Computed values

compound	symmetry	case	method	E_vac − E_VBM [eV]
rubidium metavanadate	Pbcm	(010) face, 22.6 Å film	BLYP	5.75